Computed values

According to r2SCANh, hexagonal barium aluminum oxide (Ba₄Al₈O₁₅) (space group P6₃22, #182) has a formation enthalpy of -3.24 eV atom⁻¹.